Calculated properties

compound, symmetry, system, method, remark, result
AgSbSe(010) slab, "Pnma, #62", film thickness 4.3 Å, HSE06, doubtful: it includes the strain energy of another functional's geometry, surface energy σ 0.29 J/m^2
L21 GdPd2In, -, -, MS-B86bl, -, density of states within about 0.2 eV of the Fermi energy 0.524 states/eV per atom; mean Fermi speed 6.477 10⁵ m/s; spin polarisation of the electronic states near the Fermi level -0.20 %; maximum local spin moment 6.896 μ_B